First-principles data

[B3LYP-D4/C-PCM with no outer waters] [YCl₂(H₂O)₆]+ in aqueous media, dodecahedral, singlet: bond length d(Y-Cl) = 2.702 angstrom, shortest Y–O(aqua) bond length = 2.392 angstrom, length of the longest yttrium–water bond = 2.451 angstrom